DFT results

TM predicts that Hg2Pb3S5 in No. 160 (remark: doubtful: it includes the strain energy of another functional's geometry) has a ΔHf of -0.38 eV per atom.